Calculated properties

We ran DFT-PBEsol on Au (Fm-3m) (+3% uniaxial strain along [001]) and found that its resistivity times mean free path, ρλ (in the basal plane) is 8.447 10⁻¹⁶ Ω m², its resistivity times mean free path, ρλ (along c) is 8.277 10⁻¹⁶ Ω m² and its uniaxial stress, positive in tension is 1.549 GPa.